Simulation summary

RbZnSbI6 (P312) by MACE-MPA-0 (machine-learned potential) -> elastic constant C44 2.38 GPa, Poisson's ratio (Hill average) 0.347, longitudinal speed of sound in a polycrystal 1.769 km/s, transverse speed of sound in a polycrystal 0.856 km/s, elastic Debye temperature 79.02 K
Nb2MoZn (P4/mmm), -2.25% uniaxial strain along [110], other dimensions held by HSE06 -> calculated band gap 0.00 eV
Ca2Mg3Pd2 (C2/m), +1% biaxial strain in the (001) plane by PBEsol -> volume 22.5 Å³ per atom
HfV2N (P4/nmm) by PBEsol+DMFT -> largest lasting moment of a d shell in the paramagnet 0.448 μB, largest instantaneous moment of a d shell 1.932 μB, mass enhancement of the quasiparticles 1.346